Simulation summary

Formula	Space group	System	Method	Average nearest-neighbour interatomic distance [Å]	Slab thickness between the outermost nuclei [Å]	Shortest interatomic distance d_min [Å]
Ca4La2As3O2 (101) surface	I4/mmm	thickness t = 13.3 Å	r2SCAN	2.541	13.02	2.276
Mg3Au2Zn4 (010) surface	C2/m	thickness t = 6.4 Å	r2SCAN	2.631	4.526	2.465
HfCoSi (100) surface	I4/mmm	thickness t = 7.4 Å	r2SCAN	2.406	5.949	2.291
SrPtZn (10-10) surface	P-62m	thickness t = 12.5 Å	r2SCAN	2.760	11.86	2.600
CaScPt2Ga2 (11-20) surface	P-3m1	thickness t = 6.6 Å	r2SCAN	2.636	4.868	2.505
Ba5Ag (110) surface	P4/mmm	thickness t = 8.8 Å	r2SCAN	3.915	6.513	3.375
Ta3NbC2N2 (11-20) surface	P-6m2	thickness t = 6.0 Å	r2SCAN	2.089	4.397	2.012
CaMgNi2In4 (010) surface	Amm2	thickness t = 10.5 Å	r2SCAN	2.655	8.690	2.564
AgVF6	C2/m	(100) surface, 7.8 Å film	PBEsol	1.851	7.619	1.736
NiGeO3 (11-20) surface	R-3	thickness t = 4.9 Å	HSE06	1.833	4.310	1.714
Ca2Ag (10-10) surface	P-62m	thickness t = 14.1 Å	r2SCAN	3.102	12.72	2.931
Sr2Sc2Bi2S (100) surface	I4/mmm	thickness t = 4.9 Å	r2SCAN	2.816	3.550	2.518